a-InGaZnO4 obtained at a quenching rate of 270 K ps⁻¹, O atom (bonded to 1 In and 2 Ga; 2.64 Å from the defect) at an O vacancy holding one H (charge -1; as H on metal; the missing O was bonded to 2 In and 2 Ga; nearest metals Ga at 2.1 Å, In at 2.4 Å, Ga at 2.4 Å, In at 2.8 Å and In at 3.2 Å) by r²SCAN (remark: such values missed their lab check; a learned potential made the glass; it may ionize in a larger cell; metals trap two of the electrons, and in HSE06 such forms are almost never as stable as charge +1; includes a lasting rearrangement of the glass) → quadrupole coupling C_Q of ¹⁷O 5.05 MHz, field-gradient asymmetry η 0.18
α-cristobalite SiO2(101) with 2.4 OSiMe3 and 2.4 OH per nm², F atom (bonded to Si of the surface; accepting an H bond from O) of reacted SiF4 (split into CH3F3Si (with CH3 from the slab, with no bond to the surface) and F (on Si)), coverage 0.61 per nm² by PBEsol ΔSCF on r²SCAN+rVV10 geometries (remark: not checked against measurements; one of several forms of this termination; other products may be lower) → core-level F 1s binding-energy shift (relative to F bonded to Si in gaseous SiF4) -2.97 eV